{"compound": "2nd intermediate of water cleaving the Si–Ge bond of Si(OH)2F–GeH3 (cluster model, SiGe) in aqueous solution", "system": "3 further explicit waters, in pure water, associative path; at this point: with the bond broken and a new group on the center", "method": "ωB97M-V/SMD//B3LYP-D4", "charge of the central Si in Knizia's intrinsic atomic orbital scheme [e]": 2.01, "IAO partial charge of the leaving germanium atom [e]": -0.28}